| compound | case | theory | remark | result |
|---|---|---|---|---|
| polar orthorhombic (Pca21) Hf0.5Zr0.5O2 with Gd on 6.25% of the cation sites and Ta on 6.25% of the cation sites | stress-free, one quasi-random Hf14Zr14Gd2Ta2O64 cell | r²SCAN+rVV10 | - | unit-cell volume per cation site 33.77 Å3; mean polar displacement of the anions from their fluorite sites 0.286 Å |
| Pca2₁ ZrO2 with La on 6.25% and Nb on 6.25% of the cation sites | stress-free, one quasi-random Zr28La2Nb2O64 cell, uniform polarization reversal with oxygen crossing the cation planes, through Pbcm | r²SCAN+rVV10 | - | saddle-point volume per cation site 33.73 Å3; calculated band gap Eg (at the transition state) 3.64 eV |
| Pca2₁ HfO2 with Gd on 3.12% and Nb on 3.12% of the cation sites | stress-free, one quasi-random Hf30GdNbO64 cell, uniform polarization reversal through the tetragonal structure | r²SCAN+rVV10 | 4f levels left out | saddle-point volume per cation site 33.38 Å3; calculated band gap Eg (at the transition state) 3.80 eV |
| polar o-ZrO2 (Pca21) with 12.5% Y on the cation sublattice, 3.12% compensating vacancies on the O sublattice and sequential dopant filling of neighboring cation planes normal to the a axis | stress-free, Zr28Y4O62 cell, lowest unconstrained path found for polarization reversal in 32 formula units | r²SCAN+rVV10 | the polar phase is strongly distorted | saddle-point volume per cation site 34.34 Å3; calculated band gap Eg (at the transition state) 4.33 eV |
| HfO2:Ce (Pca2₁, Ce on 3.12% of cation sites) | stress-free, one quasi-random Hf31CeO64 cell, uniform polarization reversal with the polar and spacer layers swapping roles | r²SCAN+rVV10 | another path to the same state is lower | saddle-point volume per cation site 35.43 Å3; calculated band gap Eg (at the transition state) 2.55 eV |
| zincblende Al0.67Sc0.33N with 18.8% Si and 6.25% charge-compensating vacancies on the cation sublattice | stress-free, one quasi-random Al20Sc16Si9N48 cell | r²SCAN+rVV10 | - | unit-cell volume per cation site 22.64 Å3 |
| wurtzite GaN with Sc on 16.7% of the cation sites, with the dopants filling adjacent basal planes in turn | stress-free, Ga40Sc8N48 cell, lowest unconstrained path found for polarization reversal in 48 formula units | r²SCAN+rVV10 | - | saddle-point volume per cation site 24.13 Å3; (c/a)_TS 1.643; calculated band gap Eg (at the transition state) 2.41 eV |
| tetragonal P42/nmc ZrO2 with Si substituting 6.25% of the cations | clamped to the polar phase's (001) plane at +2% biaxial strain, in its own lowest orientation, one quasi-random Zr30Si2O64 cell | r²SCAN+rVV10 | the tetragonal cell is distorted, and is tetragonal only on average | unit-cell volume per cation site 34.77 Å3; in-plane film stress, averaged over the two in-plane directions (tensile > 0) 6.4 GPa |
| monoclinic Hf0.5Zr0.5O2, space group P21/c, doped with calcium (3.12% of cation sites) and containing 1.56% compensating oxygen vacancies | clamped to the polar phase's (001) plane at +2% biaxial strain, in its own lowest orientation, one quasi-random Zr16Hf15CaO63 cell | r²SCAN+rVV10 | - | unit-cell volume per cation site 34.97 Å3; in-plane film stress, averaged over the two in-plane directions (tensile > 0) -0.2 GPa |
| Hf0.5Zr0.5O2:Ge (Pca2₁, Ge on 6.25% of cation sites) | (111) film at -1% biaxial strain, one quasi-random Hf15Zr15Ge2O64 cell, uniform polarization reversal with oxygen crossing the cation planes, through Pbcm | r²SCAN+rVV10 | - | saddle-point volume per cation site 32.32 Å3; calculated band gap Eg (at the transition state) 4.15 eV |
| wurtzite-type AlN with gadolinium substituted on 4.17% of the cation sites | stress-free, one quasi-random Al46Gd2N48 cell | r²SCAN+rVV10 | - | unit-cell volume per cation site 21.31 Å3; c/a 1.599; average internal cell parameter u, in units of c 0.3822 |
| vacancy-compensated Y-doped Pca2₁ Hf0.5Zr0.5O2, Y on 6.25% of cation sites and vacancies on 1.56% of O sites | (001) film at +1% biaxial strain, one quasi-random Hf15Zr15Y2O63 cell, uniform polarization reversal through the tetragonal structure | r²SCAN+rVV10 | the tetragonal structure is no minimum here, so the path may pass by others | saddle-point volume per cation site 34.35 Å3; calculated band gap Eg (at the transition state) 4.15 eV |
| zinc blende AlN co-doped with 4.17% Ca and 4.17% Ti on the cation sites | stress-free, one quasi-random Al44Ca2Ti2N48 cell | r²SCAN+rVV10 | - | unit-cell volume per cation site 21.44 Å3 |
| Pca2₁ Hf0.5Zr0.5O2 with Sc on 12.5% and Nb on 12.5% of the cation sites | stress-free, one quasi-random Hf12Zr12Sc4Nb4O64 cell, uniform polarization reversal with oxygen crossing the cation planes, through Pbcm | r²SCAN+rVV10 | - | saddle-point volume per cation site 32.34 Å3; calculated band gap Eg (at the transition state) 3.50 eV |
| HfO2 (polar orthorhombic, No. 29) doped with Ta on 6.25% of cation sites and N on 3.12% of anion sites | stress-free, one quasi-random Hf30Ta2O62N2 cell, uniform polarization reversal through the tetragonal structure | r²SCAN+rVV10 | the tetragonal structure is distorted | saddle-point volume per cation site 33.30 Å3; calculated band gap Eg (at the transition state) 4.29 eV |
| vacancy-compensated Al-doped Pca2₁ HfO2, Al on 6.25% of cation sites and vacancies on 1.56% of O sites | (111) film at -1% biaxial strain, one quasi-random Hf30Al2O63 cell, lowest unconstrained path found for polarization reversal in 32 formula units | r²SCAN+rVV10 | the saddle is unconfirmed | saddle-point volume per cation site 33.66 Å3; calculated band gap Eg (at the transition state) 4.79 eV |